DFT results

## lone calcium atom on a free-standing one-layer 1H-WSe2 membrane with one vacant Se column (two Se atoms missing)
HSE06+rVV10 on r2SCAN+rVV10 geometries results
remark: not checked against measurements
permeation barrier across the sheet, referenced to the landing site: 4.07 eV